{"compound": "reaction of H3PO4 with SiF3–N(CH3)SiH3 (model compound for SiCN) that cleaves the Si–N linkage in aqueous solution", "system": "3 additional explicit water molecules, 1 M etchant, associative mechanism", "method": "PBE0-D3(BJ)/SMD//B3LYP-D4", "remark": "this method missed its lab check", "Gibbs free energy of the third intermediate (adduct) relative to the separated reactants at 25 °C [kJ/mol]": -29.3, "Gibbs energy ΔG of the post-reactive complex relative to the reactants at infinite separation (25 °C) [kJ/mol]": -57.2}